Simulation summary

orthorhombic BaPtZn₃ in Cmc2₁, orthorhombic, (110) facet, 8.1 Å thick film
functional: r2SCAN meta-GGA
surface energy: 0.72 J/m²

CsLaTe2 in R-3m, (11-20) surface, 7.0 Å film
functional: DFT (PBEsol)
surface energy: 0.48 J/m²

tetragonal Ni₄InSn₆ in I4̄2m, tetragonal, (001) facet, 9.4 Å thick film
functional: DFT (PBEsol)
surface energy: 0.66 J/m²

MoRuNi in P21/m, (010) surface, 8.4 Å film
functional: r2SCAN meta-GGA
surface energy: 2.62 J/m²